Simulation summary

hybrid DFT (HSE06) gives Pb5C3Ge2 in I-4m2 (remark: without LO-TO splitting) a highest zone-center phonon frequency of 485 cm⁻¹.
DFT (r2SCAN) predicts that the mercury tin bismuth phosphide HgSnBiP in I212121 (remark: without LO-TO splitting) has a highest zone-center phonon frequency of 291 cm⁻¹.
rVV10 predicts that AlPGeS in P3m1 (on the lattice of AlPSiS) (remark: without LO-TO splitting) has a highest zone-center phonon frequency of 440 cm⁻¹.
DFT (r2SCAN) gives the cadmium tin telluride Cd3SnTe4 in I-42m (remark: without LO-TO splitting) a highest zone-center phonon frequency of 141 cm⁻¹.
DFT (PBEsol) gives LiGeTaO5 in C2/c (remark: without LO-TO splitting) a highest zone-center phonon frequency of 908 cm⁻¹.
SG4 gives Al3InP2SbAs in Amm2 (at 1.5 GPa) (remark: without LO-TO splitting) a highest zone-center phonon frequency of 408 cm⁻¹.
hybrid DFT (HSE06) gives HfMgAl2 intermetallic in P4/mmm (remark: without LO-TO splitting) a highest zone-center phonon frequency of 318 cm⁻¹.
DFT (r2SCAN) predicts that Al2In4NAs5 in Pm (remark: without LO-TO splitting) has a highest zone-center phonon frequency of 486 cm⁻¹.
MACE-MPA-0 (machine-learned potential) gives zinc metasilicate (ZnSiO3) in Pm-3m (remark: without LO-TO splitting) a highest zone-center phonon frequency of 797 cm⁻¹.
DFT (r2SCAN) predicts that TaZrCrRu in P4mm (remark: without LO-TO splitting) has a highest zone-center phonon frequency of 264 cm⁻¹.
DFT (PBEsol) gives Ga2CS in I-42d (on the lattice of Al2CS) (remark: without LO-TO splitting) a highest zone-center phonon frequency of 721 cm⁻¹.
DFT (r2SCAN) gives the manganese nickel sulfide MnNi3S4 in P-43m (remark: without LO-TO splitting) a highest zone-center phonon frequency of 434 cm⁻¹.
DFT (PBEsol) predicts that delta-Ni3Nb (remark: without LO-TO splitting) has a highest zone-center phonon frequency of 271 cm⁻¹.
DFT (r2SCAN) predicts that the thallium barium tin telluride Tl2BaSn2Te4 in C2/m (-1.5% uniaxial strain along [010]) (remark: without LO-TO splitting) has a highest zone-center phonon frequency of 148 cm⁻¹.
DFT (PBEsol) predicts that TaRuBi in F-43m (remark: without LO-TO splitting) has a highest zone-center phonon frequency of 213 cm⁻¹.
DFT-LDA predicts that YSeI in Pmmn (remark: without LO-TO splitting) has a highest zone-center phonon frequency of 206 cm⁻¹.